8H-ZnS in P63mc, +2.4% biaxial strain in the (11-20) plane, other dimensions held; r2SCAN; mean electron effective mass 0.19 electron masses [measured: unstrained ZnS (phase not stated): electron mass = 0.28 m_e (at Γ)]
PtN2 in Pa-3, +0.8% biaxial strain in the (001) plane; PBEsol (remark: doubtful); mean electron effective mass 0.68 electron masses
CaC$_2$ in I4/mmm, +3% biaxial strain in the (001) plane; AM05; mean electron effective mass 0.46 electron masses
C$_4$H$_3$N$_3$ in Pc, +4.5% uniaxial strain along [001]; rVV10 (remark: doubtful); mean electron effective mass 3.01 electron masses
SrAg$_2$Se$_2$ in C2/c; HSE06; mean electron effective mass 0.20 electron masses
Mg$_2$ZnO$_3$ in P2$_1$/m; rev-vdW-DF2 (remark: doubtful: it relaxed to a cell whose proportions differ from the given one's by over 8%); mean electron effective mass 0.32 electron masses
SrAgTeCl in P4/nmm; r2SCAN; mean electron effective mass 0.25 electron masses
Si2CN4 in Aea2, -4.5% biaxial strain in the (010) plane, other dimensions held; GFN1-xTB (tight binding); mean electron effective mass 1.63 electron masses
La$_4$PtO$_8$ in Cmmm, at 3 GPa; r2SCAN; mean electron effective mass 0.58 electron masses
Ga$_7$As$_3$Sb$_4$ in R3; r2SCAN; mean electron effective mass 0.03 electron masses
LaLuAl2O6 in P4/mmm; r2SCAN; mean electron effective mass 0.51 electron masses
C$_4$OS$_5$ in Pc, at 4 GPa; r2SCAN+D3(BJ); mean electron effective mass 1.50 electron masses
Ga$_2$BPAs$_2$ in Imm2, +3% biaxial strain in the (001) plane; vdW-DF-cx (remark: doubtful: the gap is so narrow that the bands may be inverted); mean electron effective mass 0.30 electron masses
AgBC$_4$PN$_3$ in R3m, +2.4% uniaxial strain along [11-20]; HSE06; mean electron effective mass 3.13 electron masses
GaAl$_7$P$_2$As$_6$ in Pm, -1% biaxial strain in the (100) plane; TASK; mean electron effective mass 0.32 electron masses
MgZnPI in Pmm2; LDA; mean electron effective mass 0.34 electron masses
α-N in Pa$\bar{3}$, at 1.5 GPa; rev-vdW-DF2 (remark: doubtful: the pseudopotential, basis or grid may have caused an error); mean electron effective mass 1.44 electron masses
K$_2$Ga$_2$As$_3$ in P2$_1$/c, +2.25% uniaxial strain along [100]; r2SCAN; mean electron effective mass 0.19 electron masses
AsInO$_3$ in Pnma; PBEsol; mean electron effective mass 0.68 electron masses
NaSrHgBi in F$\bar{4}$3m; PBEsol+D3(BJ); mean electron effective mass 0.15 electron masses
CdPb$_4$Se$_3$Te$_2$ in Cm; AM05; mean electron effective mass 0.16 electron masses
LiNbRuSi in F$\bar{4}$3m; HSE06; mean electron effective mass 0.32 electron masses
CH$_4$N$_2$Se in Pmc2$_1$, +1.8% shear strain between [100] and [001]; HSE06+D3; mean electron effective mass 1.77 electron masses
BeCd$_3$S$_2$Te$_2$ in R3m; r2SCAN; mean electron effective mass 0.15 electron masses
In$_2$O$_3$ in C2/m; SCAN+rVV10; mean electron effective mass 0.15 electron masses [measured: In2O3 (Ia-3): electron mass = 0.3 m_e (density-of-states)]
HfZrSiO6 in I4mm, on the lattice of HfZrTiO6; r2SCAN+rVV10; mean electron effective mass 0.28 electron masses
Al$_7$As$_4$Sb$_3$ in R3, +2.4% uniaxial strain along [0001], other dimensions held; LAK; mean electron effective mass 0.36 electron masses
NaAlSe$_2$ in P$\bar{3}$m1; PBEsol; mean electron effective mass 0.39 electron masses
XeBr$_2$ in I4/mmm; LDA (remark: doubtful); mean electron effective mass 0.37 electron masses
C$_8$H$_2$Cl$_4$O$_4$ in C2/m, at 4.5 GPa; rVV10; mean electron effective mass 2.10 electron masses
beta-BeO, -1% uniaxial strain along [100]; LDA; mean electron effective mass 0.61 electron masses
CsHgInF$_6$ in P312; HSE06; mean electron effective mass 0.71 electron masses